1. reaction Ru(cymene)(chd)* → Ru(cyclo[CH2CHCHCHCHCH])(cymene)* + H* on Ru(10-15) precovered with 5.9 CO per nm², 1.69 nm² cell, chd: 1,3-cyclohexadiene, cymene: p-cymene: optB88-vdW//rev-vdW-DF2 (remark: the same calculation in rev-vdW-DF2 missed its lab check on clean surfaces' barriers; an adsorbate's ring lies on the surface, and has nearly left its metal; the barrier may be too high, as the path starts above the reactants' lowest state) barrier height from the adsorbed reactant to the transition state 0.65 eV
2. carborundum (P63mc, #186), N_i at the 90° Si-core Shockley partial in the basal plane, 4H polytype, Burgers vector 1/3⟨1-100⟩, line along ⟨11-20⟩, glide plane (0001), core structure: glide set, with the double-period reconstruction, one defect per 12.3 Å of line: r2SCAN (remark: this method missed its lab check in Si) Eb to the dislocation (Eb > 0 attractive), EF at midgap, q_core = +1, q_bulk = 0 3.20 eV, defect–dislocation binding energy for q = +2, positive for attraction 4.03 eV, defect–dislocation binding energy for q = +1, positive for attraction 3.93 eV, defect–dislocation binding energy for q = 0, positive for attraction 2.89 eV, defect–dislocation binding energy for q = -1, positive for attraction 2.99 eV